DFT results

crystal	case	method	remark	desorption energy of the volatile etch product [eV]
α-PdCl2(110)	reaction Pd(CH3CN)2* + 2 Cl* → Pd vacancy + PdCl2(CH3CN)2(g) at a top Pd atom (originally bonded to 4 Cl), 1.55 nm² cell	RPBE//r2SCAN+rVV10	not checked against measurements; a state may be metastable	0.11
fluorinated monoclinic ZrO2(-111), with 18.0 F per nm²	reaction ZrCl2* + 2 F* → Zr vacancy + ZrF2Cl2(g) at a top Zr atom (originally bonded to 6 F; already out on the surface, 6.4 Å from its lattice site), in a rebuilt form of the surface, 1.33 nm² cell	ωB97M-V//r2SCAN+rVV10	not checked against measurements; the surface has many rebuilt forms, and lower ones may exist; the surface is metastable, as it has a lower form	2.48
amorphous HfOF2 model	reaction HfH2* + 2 F* → Hf vacancy + HfH2F2(g) at a top Hf atom (originally bonded to 6 F), 1.39 nm² slab cell	r2SCAN+rVV10	not checked against measurements; one site of one small amorphous model	3.08
InF3(01-12)	reaction In(acnac)* + 2 F* → In vacancy + InF2(acnac)(g) (acnac = 4-iminopent-2-en-2-olate) at a top In atom (originally bonded to 6 F), 1.17 nm² cell	RPBE//r2SCAN+rVV10	not checked against measurements	2.42